(111)-oriented Fe surface in Fm-3m, cubic, slab thickness = 5.9 Å
functional: DFT-LDA
electronic density of states near the Fermi level (within about 0.2 eV): 1.587 states/eV per atom
largest single-site spin moment (m_max): 0.000 μ_B

Mo in Im-3m, (110) surface, 8.9 Å film
functional: r2SCAN meta-GGA
electronic density of states near the Fermi level (within about 0.2 eV): 0.857 states/eV per atom

HfP in Fm-3m, (001) surface, 15.7 Å film
functional: DFT-LDA
electronic density of states near the Fermi level (within about 0.2 eV): 0.405 states/eV per atom

AgIn in C2/m, monoclinic
functional: DFT (PBE)
electronic density of states near the Fermi level (within about 0.2 eV): 0.333 states/eV per atom
avg. Fermi velocity v_F: 11.90 10⁵ m/s

(11-20)-oriented TiS surface in P-6m2, hexagonal, slab thickness = 6.4 Å
functional: DFT (PBEsol)
electronic density of states near the Fermi level (within about 0.2 eV): 0.890 states/eV per atom

(010)-oriented CoNiGeSi surface in Pmc21, orthorhombic, slab thickness = 17.5 Å
functional: DFT (PBE)
electronic density of states near the Fermi level (within about 0.2 eV): 0.363 states/eV per atom

(0001)-oriented VGe2 surface in P6222, hexagonal, slab thickness = 6.6 Å
functional: DFT-LDA
electronic density of states near the Fermi level (within about 0.2 eV): 1.114 states/eV per atom
spin polarization near the Fermi level: 2.84 %
largest single-site spin moment (m_max): 0.880 μ_B

In2CTe in R3m, rhombohedral
functional: DFT (PBEsol)
remark: doubtful
electronic density of states near the Fermi level (within about 0.2 eV): 0.019 states/eV per atom

(100)-oriented CoNiCu surface in C2/m, monoclinic, slab thickness = 12.2 Å
functional: DFT (PBE)
electronic density of states near the Fermi level (within about 0.2 eV): 1.061 states/eV per atom
spin polarization near the Fermi level: -66.81 %
largest single-site spin moment (m_max): 1.722 μ_B

millerite (NiS) in R3m, rhombohedral
functional: optB86b-vdW
electronic density of states near the Fermi level (within about 0.2 eV): 0.463 states/eV per atom

TiSTe in P3m1, trigonal, free-standing 2D crystal, number of layers: 3
functional: DFT (PBEsol)
remark: doubtful
electronic density of states near the Fermi level (within about 0.2 eV): 0.406 states/eV per atom

ordered In0.5Ga0.5Bi in P-4m2, tetragonal
functional: DFT-LDA
remark: doubtful: the k-mesh, or the interpolation on it, may be too coarse
electronic density of states near the Fermi level (within about 0.2 eV): 0.283 states/eV per atom

(110)-oriented TiWGe2Si2 surface in F222, orthorhombic, slab thickness = 6.2 Å
functional: DFT (PBEsol)
electronic density of states near the Fermi level (within about 0.2 eV): 0.576 states/eV per atom

WO2, film, in (100) orientation,, thickness of about 10 Å, with substitution of the outermost O by S
functional: r2SCAN meta-GGA
electronic density of states near the Fermi level (within about 0.2 eV): 0.368 states/eV per atom

TiSi in Cmmm, (100) surface, 9.1 Å film
functional: WC
electronic density of states near the Fermi level (within about 0.2 eV): 0.793 states/eV per atom

(001)-oriented rocksalt NbC surface in Fm-3m, cubic, slab thickness = 13.4 Å
functional: DFT-LDA
electronic density of states near the Fermi level (within about 0.2 eV): 0.348 states/eV per atom

LaPd2As2 in I4/mmm, (100) surface, 4.3 Å film
functional: WC
electronic density of states near the Fermi level (within about 0.2 eV): 0.543 states/eV per atom

(001)-oriented Zn2Al3 surface in Immm, orthorhombic, slab thickness = 7.1 Å
functional: DFT (PBEsol)
electronic density of states near the Fermi level (within about 0.2 eV): 0.485 states/eV per atom

Sc2YN3 in P-3m1, trigonal
functional: DFT (PBE)
electronic density of states near the Fermi level (within about 0.2 eV): 0.021 states/eV per atom

ScNbC2 in R-3m, rhombohedral
functional: DFT (PBE)
electronic density of states near the Fermi level (within about 0.2 eV): 0.158 states/eV per atom
avg. Fermi velocity v_F: 5.413 10⁵ m/s

Ag2NiSn, film, in (100) orientation,, with a thickness of about 9 Å, orientation given in the ordered crystal's own axes
functional: r2SCAN meta-GGA
remark: doubtful
electronic density of states near the Fermi level (within about 0.2 eV): 0.540 states/eV per atom

(010)-oriented WMo2 surface in C2/m, monoclinic, slab thickness = 4.4 Å
functional: DFT (PBEsol)
electronic density of states near the Fermi level (within about 0.2 eV): 1.054 states/eV per atom

(0001)-oriented hcp In surface, slab thickness = 7.9 Å
functional: DFT-LDA
electronic density of states near the Fermi level (within about 0.2 eV): 0.575 states/eV per atom

(11-20)-oriented ordered W0.5Mo0.5N surface in P3m1, trigonal, slab thickness = 4.2 Å
functional: DFT (PBE)
electronic density of states near the Fermi level (within about 0.2 eV): 0.456 states/eV per atom

ScTaGa2Si2 in C2, (100) surface, 8.9 Å film
functional: DFT (PBE)
electronic density of states near the Fermi level (within about 0.2 eV): 0.585 states/eV per atom

(010)-oriented CuAl3 surface in C2/m, monoclinic, slab thickness = 8.3 Å
functional: DFT (PBEsol)
remark: doubtful
electronic density of states near the Fermi level (within about 0.2 eV): 0.350 states/eV per atom

(0001)-oriented C40 TaSi2 surface, slab thickness = 8.8 Å
functional: DFT (PBE)
electronic density of states near the Fermi level (within about 0.2 eV): 0.760 states/eV per atom

Bi, film, in (11-20) orientation,, thickness of about 12 Å, with substitution of the outermost Bi by In
functional: DFT (PBEsol)
electronic density of states near the Fermi level (within about 0.2 eV): 0.596 states/eV per atom

(100)-oriented YMnAl surface in P4/nmm, tetragonal, slab thickness = 8.4 Å
functional: r2SCAN meta-GGA
electronic density of states near the Fermi level (within about 0.2 eV): 0.788 states/eV per atom
spin polarization near the Fermi level: -18.55 %
largest single-site spin moment (m_max): 3.135 μ_B

(010)-oriented ordered Hf0.5Ti0.5Si2 surface in Amm2, orthorhombic, slab thickness = 3.6 Å
functional: DFT (PBEsol)
electronic density of states near the Fermi level (within about 0.2 eV): 1.144 states/eV per atom

SnSeTe in P3m1, trigonal, free-standing 2D crystal, 1-layer
functional: PBE+D3(BJ)
electronic density of states near the Fermi level (within about 0.2 eV): 0.404 states/eV per atom

CdSn2Te3 in P-3m1, trigonal
functional: WC
remark: doubtful
electronic density of states near the Fermi level (within about 0.2 eV): 0.099 states/eV per atom